First-principles data

DD-PBE0 on HSE06 geometries gives B on Si's site next to Pt on Si's site in diamond cubic Si in Fd-3m (charge 0, spin 1/2, about C3v symmetry, nucleus: Pt with 1 B at 2.16 Å and 3 Si at 2.38 Å, part of the defect, 2.16 Å from the atom with the most spin) a ∫(ρ↑ − ρ↓) dV over the atom's Voronoi cell of 0.132 electrons.
DFT-HSE06 predicts that a boron–oxygen defect pair (B_Si–Oᵢ) in 4H-carborundum (4H polytype, charge 0, spin 1/2, on the hexagonal site of Si, about C1 symmetry, nucleus: Si with 4 C at 1.86 to 1.91 Å, 1.86 Å from the atom with the most spin) has a ∫(ρ↑ − ρ↓) dV over the atom's Voronoi cell of -0.002 electrons, a s-projected spin magnetization within the atom's PAW sphere of -0.003 electrons, a net p-electron spin within the atom's projector augmented-wave sphere of -0.008 electrons and a d-projected spin magnetization within the atom's PAW sphere of 0.005 electrons.